Calculated properties

cubic BAs [No. 216], (110)-oriented surface, 5.1 Å thick film by r2SCAN meta-GGA → work function 5.7 eV
C54 TiSi₂, (010)-oriented surface, 6.1 Å thick film by DFT-LDA → work function 4.9 eV [expt.: TiSi2 (Fddd): work function 3.95 eV]
Th₂SiGe [No. 26], (010)-oriented surface, 17.6 Å thick film by DFT (PBEsol) → work function 3.5 eV
NbV [No. 65], (010)-oriented surface, 4.6 Å thick film by DFT (PBEsol) → work function 4.0 eV
ZrTiPt₂Si₂ [No. 31], (100)-oriented surface, 7.7 Å thick film by r2SCAN meta-GGA → work function 4.5 eV
Ge₂SSe, Bi_Ge (next to 2 S and 1 Se) in a sheet, substituted fraction x = 1/16 by DFT (PBEsol) (remark: doubtful) → work function 3.5 eV
CoNiGeSi [No. 26], (010)-oriented surface, 17.8 Å thick film by DFT (PBEsol) → work function 4.4 eV
WSTe [No. 160], two-dimensional crystal, layer count 2 by rev-vdW-DF2 (remark: doubtful) → work function 5.7 eV